First-principles data

Formula & Symmetry & Theory & Result \\
\hline
PtSc₆Se₂ & P6̄2m & GGA-PBEsol & second-order elastic constant C33 125.6 GPa; second-order elastic constant C44 61.80 GPa; Poisson's ratio from the Hill-averaged bulk and shear moduli 0.309; polycrystalline P-wave velocity 4.857 km s⁻¹; polycrystalline transverse sound velocity 2.555 km s⁻¹; Debye temperature (elastic) 315.9 K \\
GaAgSc & P6₃/mmc & GGA-PBEsol & second-order elastic constant C33 104.3 GPa; second-order elastic constant C44 45.29 GPa; Poisson's ratio from the Hill-averaged bulk and shear moduli 0.280; polycrystalline P-wave velocity 4.808 km s⁻¹; polycrystalline transverse sound velocity 2.658 km s⁻¹; Debye temperature (elastic) 337.2 K \\
Ag₃Sb & P6₃/mmc & GGA-PBEsol & second-order elastic constant C33 138.4 GPa; second-order elastic constant C44 25.43 GPa; Poisson's ratio from the Hill-averaged bulk and shear moduli 0.401; polycrystalline P-wave velocity 3.589 km s⁻¹; polycrystalline transverse sound velocity 1.456 km s⁻¹; Debye temperature (elastic) 185.2 K \\
ZrCuP₂ & P4/nmm & GGA-PBEsol & second-order elastic constant C33 229.8 GPa; second-order elastic constant C44 64.70 GPa; Poisson's ratio from the Hill-averaged bulk and shear moduli 0.294; polycrystalline P-wave velocity 6.337 km s⁻¹; polycrystalline transverse sound velocity 3.425 km s⁻¹; Debye temperature (elastic) 465.5 K \\
Ag8Sb & I4/mmm & GGA-PBEsol & second-order elastic constant C33 129.4 GPa; second-order elastic constant C44 42.63 GPa; Poisson's ratio from the Hill-averaged bulk and shear moduli 0.388; polycrystalline P-wave velocity 3.734 km s⁻¹; polycrystalline transverse sound velocity 1.596 km s⁻¹; Debye temperature (elastic) 207.0 K \\
Nb₄B₂SnAs & P6̄m2 & GGA-PBEsol & second-order elastic constant C33 300.6 GPa; second-order elastic constant C44 153.4 GPa; Poisson's ratio from the Hill-averaged bulk and shear moduli 0.255; polycrystalline P-wave velocity 6.380 km s⁻¹; polycrystalline transverse sound velocity 3.657 km s⁻¹; Debye temperature (elastic) 487.0 K \\
AlRh₄ & I4/m & HSE06 hybrid DFT & second-order elastic constant C33 361.6 GPa; second-order elastic constant C44 157.4 GPa; Poisson's ratio from the Hill-averaged bulk and shear moduli 0.298 \\
NiPt₂Y₃ & P4/mmm & optPBE-vdW & second-order elastic constant C33 163.0 GPa; second-order elastic constant C44 34.88 GPa; Poisson's ratio from the Hill-averaged bulk and shear moduli 0.333 \\
In₇Mg₂Ba₃ & R3̄m & GGA-PBEsol & second-order elastic constant C33 70.28 GPa; second-order elastic constant C44 26.53 GPa; Poisson's ratio from the Hill-averaged bulk and shear moduli 0.245; polycrystalline P-wave velocity 3.411 km s⁻¹; polycrystalline transverse sound velocity 1.982 km s⁻¹; Debye temperature (elastic) 214.6 K \\
FeNb₃Zr₂ & R3̄m & GGA-PBEsol & second-order elastic constant C33 216.3 GPa; second-order elastic constant C44 52.42 GPa; Poisson's ratio from the Hill-averaged bulk and shear moduli 0.356 \\
W₂Nb₂S₇Te & P3m1 & HSE06+D3(BJ) & second-order elastic constant C33 90.35 GPa; second-order elastic constant C44 16.67 GPa; Poisson's ratio from the Hill-averaged bulk and shear moduli 0.316 \\
Hf₄S₃Se₄Te & P3m1 & HSE06+D3(BJ) & second-order elastic constant C33 57.89 GPa; second-order elastic constant C44 17.59 GPa; Poisson's ratio from the Hill-averaged bulk and shear moduli 0.208 \\